DFT results

formula; symmetry; case; theory; ¹³C isotropic hyperfine parameter a_iso [MHz]; dipolar part of the ¹³C hyperfine interaction, (A∥ − A_iso)/2 [MHz]; Voronoi spin population of the atom [electrons]
4H-silicon carbide; -; Mg_Si–O_C pair, 4H polytype, charge -1, spin 1/2, on the hexagonal site of C and the quasi-cubic site of Si, about Cs symmetry, nucleus: C with 4 Si at 1.88 to 1.89 Å, 4.45 Å from the atom with the most spin, mean of 2 alike; DD-PBE0 on HSE06 geometries; 23.8; 1.68; 0.018
C; Fd-3m; Be on C's site, charge -1, spin 1/2, about C3v symmetry, nucleus: C with 4 C at 1.53 to 1.55 Å, 4.02 Å from the atom with the most spin, mean of 3 alike; DD-PBE0 on HSE06 geometries; 6.60; 2.77; 0.019